{"formula": "Ag_Si defect 3.4 Å beneath the Si/Ti-terminated (210) surface of TiSi", "case": "axes b < c < a", "xc": "rev-vdW-DF2", "vertical position of Ag above the clean surface's outermost atoms [Å]": -3.31, "shift of Ag from its lattice site [Å]": 0.05, "Ag–Si nearest-neighbour distance [Å]": 2.42, "Ag–Ti nearest-neighbour distance [Å]": 2.64, "q_Bader(Ag) [e]": -1.28, "maximum host-atom displacement [Å]": 0.16}